Computed values

rev-vdW-DF2 run on α-cristobalite SiO2(101) with 4.9 single silanols per nm², band of the bend of OH bonded to B and Hf (mixed with the bend of OH bonded to Hf and Si; the lower in wavenumber of 2 such; one mode per cell) at the reacting site after the step B-O-H* + HfCl4 → B-O-HfCl3* + HCl (earlier: BCl3 binds at O-H and loses Cl as HCl, then H2O replaces the grafted group's Cl with OH, releasing HCl (twice)), 1.6 nm² cell (remark: such values missed their lab check in r2SCAN+rVV10; the product may have lower forms) finished: harmonic vibrational wavenumber ν̃ = 504 1/cm
PBEsol ΔSCF on r2SCAN+rVV10 geometries run on hydroxylated monoclinic HfO2(-111), with 2.3 terminal OH and 2.3 bridging OH per nm², surface O atom (bonded to H and Hf, and to Ru of the adsorbate; 0.1 Å above the adsorbate-free surface's top heavy atom) beside the adsorbed product of the step Ru(dmbd)(CO)3 → Ru(dmbd)(CO)2* + CO (dmbd = 2,3-dimethylbutadiene), coverage 0.76 per nm² (remark: its lab check passed, but had no case like this; the product may have lower forms) finished: O 1s BE (vs. E_vac of the adsorbate-free surface, one-point calibration to experiment) = 536.39 eV, oxygen 1s core-electron binding energy shift (ΔCEBE) from the same level in the substrate = 1.04 eV
a mean-field microkinetic model on r2SCAN+rVV10//rev-vdW-DF2 (worse than guessing on published processes) run on thermal ALD of CuAl2 on Al/Cu-terminated θ-CuAl2(101) from Cu(hfac)(cod), then Al(CH3CH(CH2)CH3)3, doses: 10 Pa for 2 s then 100 Pa for 10 s, with 5 s purges, cod: 1,5-cyclooctadiene, hfac: hexafluoroacetylacetonate (remark: this model missed its lab check; the precursor already loosens a ligand as it lands; the model has no sink for the precursor's carbon, so any that stays limits growth; saturation is unsure, as dense layers rebuild the surface; no growth of CuAl2, with solid C favoured; that may be false, as this functional puts deposition too far uphill; the co-reactant alone keeps depositing its own metal) finished: net number of Al atoms deposited per unit area per cycle at 200 °C = 0.00 atoms/nm², net number of Cu atoms deposited per unit area per cycle at 200 °C = 0.00 atoms/nm², net number of Al atoms deposited per unit area per cycle at 300 °C = 0.00 atoms/nm², net number of Cu atoms deposited per unit area per cycle at 300 °C = 0.00 atoms/nm², net number of Al atoms deposited per unit area per cycle at 400 °C = 0.00 atoms/nm², net number of Cu atoms deposited per unit area per cycle at 400 °C = 0.00 atoms/nm²
r2SCAN+rVV10 on rescaled rev-vdW-DF2 geometries run on Si/Ti-terminated (131) surface of C54-structured TiSi2 containing one Ni-on-Si point defect at a depth of 2.8 Å, indices refer to a cell with a < b < c (remark: the same calculation in rev-vdW-DF2 missed its lab check on pure metals) finished: E_sub (Ni replacing Si, vs. solid Si and FM solid Ni) = 0.76 eV, E_segr from a like site at 4.6 Å depth to this site (negative if exothermic) = -0.49 eV
PBE0-D3(BJ)//ωB97X-D3(BJ) run on gas-phase oxidative addition of H2S to PtCl2(CO) to form PtH(SH)Cl2(CO) (remark: the same calculation in ωB97M-V missed its lab check on transition metals' reaction enthalpies; a species has a lower, rearranged form) finished: enthalpy change of the reaction at 298 K = -27.5 kJ/mol
RPBE//rev-vdW-DF2 run on NH3* + Cl* → NH2* + HCl* on RuAl(110) (Al/Ru termination) finished: E_act vs. separately adsorbed reactants = 1.64 eV
rev-vdW-DF2 run on adsorbed SiH3Cl on tetragonal MoSi2(112) (Si termination, 8.1 Cl/nm² preadsorbed), cell cross-section 1.24 nm^2 (remark: the surface itself rearranges; the layer has a lower arrangement that the search missed; may include a further rebuilding of the surface) finished: adsorbate Si–H bond length = 1.49 Å, adsorbate Si–Cl bond length = 2.07 Å
LAK with a full core hole on r2SCAN geometries run on amorphous InGaZnO4 (cooled at 3 K/ps), O atom (neighbours Ga at 1.90 Å (which has 4 O), Ga at 1.92 Å (4 O), Zn at 1.98 Å (4 O), In at 2.39 Å (6 O)), defect-free, quenched sample 8, 1 eV broadening, energy scale calibrated to ZnO's measured peak (remark: such values missed their lab check; a learned potential made the glass) finished: oxygen K-edge XAS onset (0.25 Mb cross-section threshold) = 533.10 eV, centroid energy of the O K-edge absorption spectrum between 528 and 548 eV = 538.50 eV, X-ray absorption peak energy Ep (O K edge, 1st of 2 peaks) = 534.9 eV, position of the 2nd of 2 oxygen K-edge absorption peaks = 538.2 eV
HSE06 on r2SCAN+rVV10 geometries run on polar orthorhombic (Pca21) Hf0.5Zr0.5O2 with Be on 3.12% of the cation sites and compensating vacancies on 1.56% of the O sites, (111) film at +2% biaxial strain, one quasi-random Zr16Hf15BeO63 cell, lowest unconstrained path found for polarization reversal in 32 formula units (remark: not checked against measurements; the saddle is unconfirmed) finished: ferroelectric switching barrier = 20.3 meV per formula unit
r2SCAN+rVV10 run on clean hexagonal La2O3(0001), F atom (bonded to C, and to La of the surface) of intact adsorbed hexafluoroacetylacetone (enol), θ = 0.83 nm⁻² finished: interatomic distance between bonded F and C atoms = 1.36 Å, F–La bond length to the surface = 2.90 Å, height along the surface normal, measured from the adsorbate-free slab's topmost heavy atom = 2.0 Å
PBEsol ΔSCF on r2SCAN+rVV10 geometries run on AlN(10-10), with one NH2 on each top Al and one H on each top N, Br atom (no bond to the surface; accepting 4 H bonds from N) of reacted HBr (split into Br (with no bond to the surface) and H (on N)), coverage 1.08 per nm² (remark: its lab check passed, but had no case like this; other products may be lower) finished: Br 3d5/2 BE (vs. E_vac of the adsorbate-free surface, one-point calibration to experiment) = 71.82 eV
r2SCAN ΔSCF on r2SCAN+rVV10 geometries run on pristine surface of amorphous Al2O3, surface Al atom (bonded to 5 O; 2.4 Å below the adsorbate-free surface's top heavy atom) beside intact adsorbed acetic acid, θ = 0.90 nm⁻² (remark: one small patch, and a learned potential made the glass; at best metastable, as a reacted form is lower) finished: aluminum 2p3/2 core-electron binding energy shift (ΔCEBE) from the same level in the substrate = 0.18 eV, initial-state part of BE(Al 2p3/2) − BE(substrate Al 2p3/2) = 0.04 eV, core-hole screening contribution to the Al 2p3/2 BE shift relative to the substrate signal = 0.14 eV
CCSD(T)//ωB97X-D3(BJ) run on the gas-phase protolysis WCl4F + HF → WCl3F2 + HCl (remark: the same calculation in ωB97M-V missed its lab check on transition metals' reaction enthalpies; strong spin-orbit coupling is left out) finished: enthalpy change of the reaction at 298 K = -11.5 kJ/mol
r²SCAN run on non-crystalline Ga-Zn oxide of metal composition Ga:Zn = 5:1, O atom (neighbours Ga at 1.83 Å (which has 4 O), Ga at 1.86 Å (4 O), Ga at 1.99 Å (5 O); 2.38 Å from the defect) at an O vacancy holding one H (charge +1; as H on metal; the missing O was bonded to 3 Ga; nearest metals Ga at 1.7 Å, Ga at 2.3 Å, Ga at 2.5 Å, Ga at 2.9 Å and Ga at 3.3 Å) (remark: not checked against measurements; a learned potential made the glass; without the cell's charged background, about 0.2 eV higher per unit of positive charge; with the core hole its sign may differ) finished: initial-state oxygen 1s core-electron binding energy minus its mean value in the film without defects = 0.36 eV, initial-state O 1s core-level shift (CLS) from the same atom's binding energy in the pristine structure = 0.40 eV
r²SCAN run on non-crystalline In-Zn oxide of metal composition In:Zn = 1:3, O atom (bonded to 1 In and 3 Zn; 3.68 Å from the defect) at an O vacancy (charge +2; the missing O was bonded to 1 In and 3 Zn; nearest metals Zn at 2.1 Å, Zn at 2.1 Å, In at 2.5 Å, Zn at 2.8 Å and In at 3.3 Å) (remark: not checked against measurements; a learned potential made the glass; without the cell's charged background, about 0.2 eV higher per unit of positive charge; with the core hole its sign may differ) finished: initial-state oxygen 1s core-electron binding energy minus its mean value in the film without defects = 0.07 eV, initial-state O 1s core-level shift (CLS) from the same atom's binding energy in the pristine structure = 0.07 eV
harmonic transition-state theory on r2SCAN+rVV10//rev-vdW-DF2 run on dissociation of adsorbed H2O into adsorbed OH and H on CO-precovered Ir(111) (7.8 CO per nm²), cell cross-section 1.03 nm^2 (remark: the same calculation in rev-vdW-DF2 missed its lab check on clean surfaces' barriers; the layer rearranges into a higher form than its reference, and a lower one may exist) finished: log10 of the rate constant of the forward reaction in s⁻¹ at 200 °C = 3.8, log10 of the rate constant of the forward reaction in s⁻¹ at 300 °C = 5.2, log10 of the rate constant of the forward reaction in s⁻¹ at 400 °C = 6.3, log10 of the backward rate constant in site⁻¹ s⁻¹ at 300 °C and unit coverages = 8.2, log10 of the unblocked reaction probability per gas-surface encounter at 300 °C (no blocking by the layer) = -6.3